| crystal | symmetry | theory | incompressibility [GPa] |
|---|---|---|---|
| orthorhombic TiTaPtAl$_5$ | Pmm2 | PET-OMat-S (machine-learned potential) | 129 |